crystal & system & functional & remark & mean S-Co ICOHP (added S bonded to 1 Co and 1 Si) [eV] & mean S-Co bond order ICOBI (added S bonded to 1 Co and 1 Si) & mean S-Si ICOHP (added S bonded to 1 Co and 1 Si) [eV] & mean S-Si bond order ICOBI (added S bonded to 1 Co and 1 Si) \\
\hline
initially bare CoSi2(111), ending in a Si-Co-Si trilayer, after adsorbing 0.9 S per nm² & 1.10 nm² cell & r2SCAN+rVV10 & from a provisional projection & -1.97 & 0.36 & -7.37 & 1.03 \\